Computed values

Formula	Symmetry	System	Method	DOS within ~0.4 eV of EF [states/eV per atom]
Hf3Ni2Si2Ge2	Cm, monoclinic	-	TM	0.387
Sr2Pd	I4/mmm, tetragonal	Li dopant on a Pd site, substitution level 1/9	r²SCAN+SOC	0.669
Zr5In	P-62m	-	HSEsol	0.627
Ti5V3C2N2	Cm, monoclinic	-	optB88-vdW	0.604